Computed values

Compound, System, Functional, Remark, Result
bare Ir(111), "reaction Hf(NMe2)4 → C8H23HfN4* + H* (by C-H scission; Hf(NMe2)4 = tetrakis(dimethylamido)hafnium) at a full inhibitor layer of aniline (bound by aniline → aniline*; 1.3 per nm²), less one molecule per cell,, 1.59 nm² cell", r2SCAN+rVV10, -, length of the reacting C–H bond in the transition-state structure 1.45 Å; length of the reacting H–Ir bond in the transition-state structure 1.63 Å; length of the reacting C–Ir bond in the transition-state structure 2.29 Å
bare Co(0001), "MoO2Cl2 adsorbed on a full inhibitor layer of butanal (bound by butanal → C4H7O* + ½ H2; 6.1 per nm²), less one molecule per cell,, 1.47 nm² cell, gas at 10 Pa", transition-state theory on r2SCAN+rVV10, not checked against measurements; it binds more strongly between the inhibitors; the reference layer relaxed to a lower form; with estimated vibrations, "log10 of the fractional coverage of physisorbed or chemisorbed intact molecules in equilibrium with the gas at 400 °C, not counting reactions -10.1"